Calculated properties

compound; space group; system; theory; remark; result
extra O atom at an interstitial site near the amorphous Al2O3/amorphous InGaZn4O7 interface; -; 6.7 Å into a-InGaZn4O7 from interface 1, q = +2: 2 O neighbours, q = -2: 1 Ga + 1 In + 2 Zn neighbours; DFT (r2SCAN); "one site in one model; a metastable level in HSE06; the glass itself may hold the carrier; the same calculation in HSE06 missed its lab check"; "transition level above valence band of amorphous InGaZn4O7 (+1/0) 0.08 eV; transition level above valence band of amorphous InGaZn4O7 (0/-1) 0.80 eV; transition level above valence band of amorphous InGaZn4O7 (-1/-2) 0.31 eV"
ZnGaInO4; #10; complex formed by a Mg substitutional on Zn and a W substitutional on In, Ga and Zn ordered in rows, charge +1, spin 1, on the In site with 6 O at a mean 2.19 Å, about C1 symmetry, nucleus: Zn with 4 O at 1.96 to 2.04 Å, 3.55 Å from the atom with the most spin; hybrid DFT (HSE06); "sensitive to the k-mesh; the isotropic part lacks core polarization"; "isotropic ⁶⁷Zn hyperfine coupling a 2.92 MHz; axial ⁶⁷Zn hyperfine coupling b (A∥ = a + 2b) 0.17 MHz"
beta-Ga2O3; -; complex formed by a Ca substitutional on Ga and a vacancy on the O sublattice, charge +2, spin 1/2, on the Ga site with 4 O at a mean 1.84 Å and the O site with 3 Ga at a mean 1.91 Å, about C1 symmetry, nucleus: Ga with 4 O at 1.83 to 1.86 Å, 3.36 Å from the atom with the most spin; hybrid DFT (HSE06); the isotropic part lacks core polarization; "isotropic ⁶⁹Ga hyperfine coupling a -14.4 MHz; axial ⁶⁹Ga hyperfine coupling b (A∥ = a + 2b) 0.51 MHz"
initially bare TiO2-terminated tetragonal SrTiO3(001) surface with 2 F in place of each of 5.0 O per nm²; -; reaction O(surface) + 2 HF(g) → 2 F(surface) + H2O(g), 1.21 nm² supercell; RPBE//r²SCAN+rVV10; "not checked against measurements; a rebuilt layer, which a real surface needn't reach; the slab may be too thin"; "mean reaction energy (from zero up to this coverage) -2.01 eV; mean reaction energy (from 2.5 per nm² up to this coverage) -1.92 eV"
gas-phase formation of TaClI4 and TiCl3I from TaI5 and TiCl4 via ligand exchange; -; -; PBE0-D3(BJ)//ωB97X-D3(BJ); not checked against measurements; transition-state enthalpy at 298 K (relative to the separated reactants, singlet path, step 1 of 2) -20.9 kJ/mol
TaSi2; #180; freestanding 1.75 nm (0001) film, 8-atomic-layer-thick film; DFT (r2SCAN); not checked against measurements; "excess energy over the bulk crystal (0 K) 0.257 eV/atom; excess energy per nominal surface area (0 K) 2.49 J/m²"
substitutional Cl on the Cu sublattice at the (211) twin boundary of θ-CuAl2; -; 1.36 at/nm² of solute; DFT (r2SCAN); "not checked against measurements; may include another fault beside the boundary"; segregation energy from the same sort of site in bulk CuAl2 (negative if bound) (most stable site) -0.63 eV
amorphous In-Ga-Zn oxide (In:Ga:Zn = 4:1:1); -; "In atom (neighbours O at 2.12, 2.13, 2.15, 2.16 and 2.19 Å; H at 1.94 Å; nearest metal In at 2.98 Å; 1.94 Å from the defect) at an O vacancy holding one H (charge +1; as H on metal; the missing O was bonded to 4 In; nearest metals In at 2.1 Å, In at 2.3 Å, In at 2.5 Å, In at 2.6 Å and Ga at 3.3 Å)"; HSE06 ΔSCF on r²SCAN geometries; "not checked against measurements; a learned potential made the glass; without the cell's charged background, about 0.2 eV higher per unit of positive charge"; core-level In 3d binding-energy shift (relative to its element's mean in the defect-free film) 0.19 eV
H-covered Si(001)-2×1, strained by −1.5% in its plane; -; "reaction H* + H* → H2(g) (recombinative desorption; both atoms leave one Si atom) with both atoms from the first of two neighbouring top atoms that aren't dimerised (SiH-H and SiH-H), 2.29 nm² cell"; HSE06-D3(BJ)//r²SCAN+rVV10; not checked against measurements; reaction energy (to the adsorbed products, before desorption) 1.83 eV
W on Si's site near the interface of Si4O5N2 on Si(001); -; 1.4 Å into the amorphous Si4O5N2 from interface 2, at a site bonded to 1 N + 3 O, Fermi level at the VBM of Si, against bcc W and Si; hybrid DFT (HSE06); "one site in one model; includes a wider rearrangement of the stack; a hybrid's energy for a metal is a doubtful reference; not checked against measurements"; formation energy (charge +2) 5.33 eV
monoclinic HfO2; -; As substitutional on O, threefold-coordinated O site, charge state +5, As relaxed off-site into an interstitial–vacancy-like configuration, free-carrier scattering neglected, defect concentration 1×10²⁰ cm⁻³, directionally averaged; r²SCAN + T-matrix and Boltzmann transport; "this method missed its lab check on dopants that give free carriers; the defect's scattering is probably a little low; the host's anharmonic force constants fit less well than usual"; lattice thermal conductivity at 300 K (with only the defect's force-constant change) 8.52 W/(m K)
ferroelectric o-phase (Pca21) ZrO2 (001) layer between two grounded W (110) contacts; -; 8 cation planes thick, bcc W strained to fit the film, abrupt single-domain model, polarization counted from cubic fluorite, with 1/2 O removed and 1/2 F added for each outermost cation at its top interface; RPBE on r²SCAN+rVV10 geometries; "not checked against measurements; such voltages were far off in lab checks, mostly with the wrong sign"; built-in voltage (top electron barrier minus bottom, at zero displacement field) -0.24 V
gaseous TaO2; -; name: tantalum dioxide; binary-encounter-Bethe (BEB) theory on G0W0 levels//ωB97X-D3(BJ); not checked against measurements; "total electron-impact ionization cross section at 70 eV 8.37 Å²; total electron-impact ionization cross section at 100 eV 8.30 Å²; total electron-impact ionization cross section at 200 eV 6.87 Å²; total electron-impact ionization cross section at 500 eV 4.19 Å²; total electron-impact ionization cross section at 1000 eV 2.58 Å²"
Zr(NEtMe)4 adsorbed on 4H-SiC(0001), with one H on each top Si atom; -; associative (non-dissociative) adsorption at 0.64 nm⁻²; r²SCAN+rVV10; -; "deformation energy of the surface 0.00 eV; deformation energy of the adsorbate 0.01 eV; interaction energy of the deformed adsorbate and surface -0.61 eV; nonlocal dispersion term of the adsorption energy -0.54 eV"
1L-WS2; -; one impact of a neutral 5 eV Cl atom, normal incidence, impact parameter 0.49 Å to a topmost S and 1.42 Å to W at 1.6 Å below the top, T = 0 K, at maximum force on the projectile; RPBE on r²SCAN geometries; "not checked against measurements; one trajectory, not a mean"; potential energy (relative to the slab at rest and the projectile far away) 2.86 eV
2H-AlN; -; Cd substitutional on Al, charge 0, spin 1/2, about C3v symmetry, nucleus: N with 4 Al at 1.91 to 1.92 Å, 5.22 Å from the atom with the most spin; r²SCAN on HSE06 geometries; -; "quadrupole coupling eQVzz/h of ¹⁴N 0.19 MHz; net spin on the atom (in its Voronoi cell) 0.016 electrons"
α-cristobalite SiO2(101) surface with 4.9 single silanol groups per nm²; -; "band of the bend of OH bonded to Si (mixed with the motion of the slab's own bonds; 2 modes per cell) at the reacting site after the step O-MoCl4* + BEt3 → O-MoEtCl3* + BEt2Cl (earlier: MoCl5 binds at O-H and loses Cl as HCl), 1.6 nm² surface cell"; r²SCAN+rVV10; "the product may have lower forms; less sure, as it couples to atoms that were held"; share of the named motion in the band 71 %
reaction SiH3CH3* → SiH2CH3* + H* on Si-terminated Mo3Si(110) precovered with 7.4 CH3 per nm²; -; supercell area of 1.35 nm²; RPBE//rev-vdW-DF2; "the layer rearranges into a higher form than its reference, and a lower one may exist; the layer has a lower arrangement that the search missed; the reactant is unbound in this method, so this means little"; activation barrier from the adsorbed reactant 0.26 eV
clean TiO2 anatase (101); -; ordered monolayer of the thiol C11H25NS (R-SH → RS* + H*, R = 11-aminoundecyl, H* on a surface anion), 3.45 molecules/nm², 2 per cell; optB88-vdW on rev-vdW-DF2 geometries; "this kind of calculation missed its lab check; such changes were mostly too negative; protons moved, so the layer isn't quite the equation's product"; change in work function on coating (the step in the vacuum level, with no band bending) -0.56 eV
Hf; P63/mmc; Si migration by the interstitial mechanism; RPBE on r²SCAN geometries; not checked against measurements; solution energy at the highest saddle (against bulk Si) 1.78 eV
amorphous multicomponent oxide with In, Ga and Zn cations in a mole ratio of 1:4:1; -; "Zn atom (bonded to 3 O; to 4 O without the defect; 2.51 Å from the defect) at interstitial H (charge -1; as a hydroxyl; nearest metals Ga at 2.4 Å, Zn at 2.5 Å, Ga at 2.8 Å, In at 2.8 Å and Zn at 3.0 Å)"; LAK on r²SCAN geometries; "such values missed their lab check; a learned potential made the glass; metals trap two of the electrons, and in HSE06 such forms are almost never as stable as charge +1"; quadrupole coupling C_Q of ⁶⁷Zn 22.8 MHz
vertically stacked bilayer of SnSSe over SnSe2 (SnSSe ordered Se-Sn-S from below) in AbC AbC stacking; -; atomic planes listed from the bottom, A/B/C for anions, layers strained to share one in-plane unit cell; r²SCAN+rVV10; not checked against measurements; calculated band gap 1.0 eV
the gas-phase abstraction Al(CH3)2Cl + O → Al(CH2)(CH3)Cl + OH; -; -; transition-state theory with Eckart tunneling on PBE0-D3(BJ)//ωB97X-D3(BJ); "in ωB97M-V at 300 °C it's limited by collisions, so only an upper bound; overstated, as the saddle lies below the reactants; the pair may be trapped as a complex"; "log10 of the rate constant in cm³ molecule⁻¹ s⁻¹ (100 °C, high-pressure limit) -9.2; log10 of the rate constant in cm³ molecule⁻¹ s⁻¹ (200 °C, high-pressure limit) -9.2; log10 of the rate constant in cm³ molecule⁻¹ s⁻¹ (300 °C, high-pressure limit) -9.1; log10 of the rate constant in cm³ molecule⁻¹ s⁻¹ (400 °C, high-pressure limit) -9.1"
TiN; #225; densely packed B-step with triangular microfacets on the Ti termination of the (111) surface, step one layer high on the unreconstructed (331) vicinal surface (terrace width 6.0 Å), edge termination lowest in PBEsol energy at midway μ, least-coordinated atom Ti, 3-fold, N-rich by 0.67 atoms per period relative to bulk and terrace stoichiometry; r²SCAN+rVV10 on rescaled PBEsol geometries; "this method missed its lab check; run without spin, though a magnetic state lies lower; the unreconstructed terrace may be unstable against steps"; "step formation energy per period (chemical potentials midway between the pure elements' limits) -539 meV; step formation energy per length (chemical potentials midway between the pure elements' limits) -180.2 meV/Å; step formation energy per period (Ti-rich, at pure Ti's chemical potential) 824 meV; step formation energy per period (N-rich, at pure N's chemical potential) -1903 meV"
gas-phase reaction of VOCl3 with SiH3N(CH3)2 to give VO(N(CH3)2)Cl2 and SiH3Cl; -; -; transition-state theory with Eckart tunneling on r²SCAN-D4//ωB97X-D3(BJ); not checked against measurements; "log10 of the rate constant in cm³ molecule⁻¹ s⁻¹ (100 °C, high-pressure limit) -19.7; log10 of the rate constant in cm³ molecule⁻¹ s⁻¹ (200 °C, high-pressure limit) -18.9; log10 of the rate constant in cm³ molecule⁻¹ s⁻¹ (300 °C, high-pressure limit) -18.4; log10 of the rate constant in cm³ molecule⁻¹ s⁻¹ (400 °C, high-pressure limit) -18.0"
gaseous Ru(Me-amd)2; -; name: bis(N,N'-dimethylacetamidinato)ruthenium; G0W0@ωB97X-D3(BJ)//ωB97X-D3(BJ); not checked against measurements; "binding energy of occupied level 25 (counted from the highest, with levels of like energy grouped) 16.0 eV; binding energy of occupied level 26 (counted from the highest, with levels of like energy grouped) 16.1 eV; binding energy of occupied level 27 (counted from the highest, with levels of like energy grouped) 17.0 eV; binding energy of occupied level 28 (counted from the highest, with levels of like energy grouped) 20.9 eV; binding energy of occupied level 29 (counted from the highest, with levels of like energy grouped) 22.7 eV; binding energy of occupied level 30 (counted from the highest, with levels of like energy grouped) 23.6 eV"
non-crystalline Ti72B18N10; -; melt-and-quench structure, atoms held fixed; PBEsol + Kubo-Greenwood; "the same calculation in r2SCAN missed its lab check on glasses; a learned potential made the glass"; residual resistivity 176 μΩ cm
m-ZrO2; -; complex formed by a Nb substitutional on Zr and an O self-interstitial, charge -2, spin 1/2, about C1 symmetry, nucleus: O with 1 Nb at 2.04 Å, 3 Zr at 2.14 to 2.85 Å and 1 O at 2.32 Å, 2.04 Å from the atom with the most spin; hybrid DFT (HSE06); -; "isotropic ¹⁷O hyperfine coupling a 0.90 MHz; axial ¹⁷O hyperfine coupling b (A∥ = a + 2b) -4.13 MHz; quadrupole coupling eQVzz/h of ¹⁷O -2.01 MHz; field-gradient asymmetry η 0.41; net spin on the atom (in its Voronoi cell) 0.024 electrons; net p spin on the atom (in its PAW sphere) 0.006 electrons"
gaseous BMe2(dmp); -; name: (3-dimethylaminopropyl)dimethylborane; ωB97X-D3(BJ); -; "shortest B-C distance (center to ligand) 1.626 Å; longest B-C distance (center to ligand) 1.642 Å; B-N distance 1.716 Å; smallest C-B-C angle 111 degrees; largest C-B-C angle 116 degrees; smallest C-B-N angle 98 degrees"
bilayer of a-Al2O3 on top of a-SiO2; -; "O vacancy with added 2 H (charge +2; 1.8 Å into the amorphous Al2O3 from the interface; nearest its centre are O at 1.3 Å, H at 1.3 Å and Al at 1.9 Å) in a stack"; PBEsol on HSE06 geometries; "atoms' shifts narrowly missed their lab check; one small model of the interface; includes a wider rearrangement of the stack"; "initial-state Al 2p binding-energy shift caused by the defect (one atom 2.5 Å from the defect's centre) 1.71 eV; initial-state O 1s binding-energy shift caused by the defect (one atom 2.6 Å from the defect's centre) 2.42 eV; initial-state O 1s binding-energy shift caused by the defect (one atom 2.7 Å from the defect's centre, the lower in value of 2 sorts there) 0.95 eV; initial-state O 1s binding-energy shift caused by the defect (one atom 2.7 Å from the defect's centre, the higher in value of 2 sorts there) 1.62 eV; initial-state O 1s binding-energy shift caused by the defect (one atom 2.8 Å from the defect's centre) 1.10 eV; initial-state O 1s binding-energy shift caused by the defect (one atom 3.1 Å from the defect's centre) 1.24 eV"
Ge(100)-(2×1), with one Cl on each dimer atom, after adsorbing 1.6 O per nm²; -; 1.28 nm² cell; rev-vdW-DF2//r²SCAN+rVV10; "a rebuilt layer, which a real surface needn't reach; r2SCAN+rVV10 missed its lab check on level shifts"; shift of the vacuum level from the unmodified surface (against the potential deep in the slab) 0.12 eV
Si:Be (Fd-3m, 3.12 at.% substitutional, N_Be = 1.5×10²¹ cm⁻³); -; neutral dopants arranged periodically, fixed undoped r2SCAN cell, without spin-orbit interaction; TASK on r²SCAN geometries; not checked against measurements; Fermi level below the valence band edge (undoped host with as many holes in jellium) 0.669 eV